Calculated properties

gaseous Si2H3, name: disilenyl radical by ωB97X-D3(BJ) => q_Hirshfeld(SiH group) -0.07 e, q_Hirshfeld(SiH2 group) 0.07 e, spin population (Hirshfeld) of the SiH moiety 0.36, spin population (Hirshfeld) of the SiH2 moiety 0.64